First-principles data

Crystal & Space group & Case & Method & Remark & Result & lab value \\
\hline
trigonal VNb$_3$Ta$_2$C$_6$ & P3m1 & - & HSE06 hybrid DFT & doubtful: it includes the strain energy of another functional's geometry & formation energy -0.66 eV/atom & - \\
CrGa2O4 & P-3m1 & - & rVV10 & - & calculated band gap E$_g$ 0.00 eV & - \\
Ag2ZnPbTe4 & I-42m & - & MACE-MPA-0 (machine-learned potential) & without LO-TO splitting & highest Γ-point phonon frequency 168 cm-1 & - \\
trigonal magnesium oxide & P3m1 & on the lattice of ZnO & DFT (PBEsol) & - & calculated lowest direct bandgap 3.571 eV & unstrained MgO (Fm-3m): band gap = 8.0 eV (probably optical gap) \\
tetragonal TiAg$_2$MgSe$_4$ & I$\bar{4}$ & +2.25% shear strain between [110] and [001] & r2SCAN meta-GGA & - & energy relative to the unstrained structure 0.539 meV atom⁻¹; shear stress τ 0.297 GPa & - \\
orthorhombic magnesium selenate & Pmn2$_1$ & - & PET-OMat-S (machine-learned potential) & - & G$_{Hill}$ 35.29 GPa; VRH Young's modulus 89.15 GPa; ν (Hill average) 0.263; polycrystalline longitudinal elastic wave velocity v$_l$ 5.421 km s⁻¹; speed of sound (shear waves, polycrystal) 3.073 km s⁻¹; θ$_D$ from elastic constants 439.6 K & - \\
B8 barium oxide & - & -1% biaxial strain in the (11-20) plane & DFT (PBEsol) & - & wavenumber of the lowest-lying optical phonon at the Brillouin zone centre (negative if imaginary) 83.30 cm-1 & - \\
tetragonal ordered In$_{0.5}$Ga$_{0.5}$As$_{0.5}$Sb$_{0.5}$ & P4mm & - & HISS+SOC & - & density of states N(E) averaged over approximately E$_F$ ± 0.2 eV 0.284 states/eV per atom; average Fermi velocity 9.651 10⁵ m/s & - \\
tetragonal AuPt$_2$Hf & P4/mmm & - & DFT (PBEsol) & - & formation energy -0.70 eV/atom & - \\
trigonal CdZnSrF$_6$ & P312 & -1% biaxial strain in the (0001) plane & HSE06 hybrid DFT & - & mean atomic volume 15.5 Å³ per atom & - \\
SnSi2 & I41/amd & +0.8% biaxial strain in the (110) plane & r2SCAN meta-GGA & - & energy relative to the unstrained structure 1.272 meV atom⁻¹; direction-averaged in-plane stress σ$_{ip}$ (positive for tension) 1.026 GPa & - \\
tetragonal ZrCo$_2$Ge$_2$ & I4/mmm & - & HSE03 & without LO-TO splitting & highest Γ-point phonon frequency 344 cm-1 & - \\
cubic MgCoSb & F$\bar{4}$3m & - & HSE06 hybrid DFT & - & mean atomic volume 17.8 Å³ per atom & - \\
hexagonal lead telluride & P6$_3$/mmc & +1.2% biaxial strain in the (11-20) plane & TM & - & energy relative to the unstrained structure 1.812 meV atom⁻¹; direction-averaged in-plane stress σ$_{ip}$ (positive for tension) 0.720 GPa & - \\
monoclinic ordered V$_5$In$_{0.5}$Ga$_{0.5}$ & C2/m & - & MACE-MPA-0 (machine-learned potential) & - & bulk elastic modulus 143 GPa & - \\
tetragonal Al$_2$SSe$_2$ & I4$_1$md & - & r2SCAN meta-GGA & - & electron effective mass m* 0.41 m_e & - \\